{"formula": "pristine Mo(110)", "case": "surface Mo atom (bonded to H and 10 Mo, and to C of the adsorbate; level with the adsorbate-free surface's top heavy atom) beside intact adsorbed CoCp2, θ = 0.89 nm⁻²", "xc": "r²SCAN ΔSCF on r²SCAN+rVV10 geometries", "remark": "its lab check passed, but had no case like this; partly dissociated, with a bond stretched by over 18%", "core-level Mo 3d5/2 binding energy (from the Fermi level, calibrated to one measured line) [eV]": 227.75, "core-level Mo 3d5/2 binding-energy shift (relative to the substrate's own line) [eV]": -0.14, "initial-state part of the Mo 3d5/2 shift (relative to the substrate's own line) [eV]": -0.08, "final-state (screening) part of the Mo 3d5/2 shift (relative to the substrate's own line) [eV]": -0.06}